Calculated properties

When a pair made of a carbon-for-oxygen substitution and a zirconium-for-hafnium substitution (CO–ZrHf) in m-HfO₂ (charge +1, spin 1/2, on the O site with 3 Hf at a mean 2.08 Å, about C1 symmetry, nucleus: O with 2 Hf at 2.04 to 2.13 Å and 1 Zr at 2.10 Å, 2.74 Å from the atom with the most spin) is calculated with DD-PBE0 on HSE06 geometries, the isotropic ¹⁷O hyperfine coupling a is -6.47 MHz, the axial ¹⁷O hyperfine coupling b (A∥ = a + 2b) is -4.05 MHz, the quadrupole coupling eQVzz/h of ¹⁷O is 0.59 MHz and the net spin on the atom (in its Voronoi cell) is 0.031 electrons.